Q: What does B3LYP give for InGa3P2As2 (#8) (remark: doubtful: it includes the strain energy of another functional's geometry)?
A: The formation energy referenced to the Pmc21 phases of In2PAs and Ga2PAs is 24.63 meV/atom.